When InGa3Al2P2As4 [P1, no. 1] is calculated with optB88-vdW (remark: doubtful: it includes the strain energy of another functional's geometry), the energy of mixing from Ga2AlPAs2 and In2AlPAs2 in the Cm structure is 8.644 meV/atom.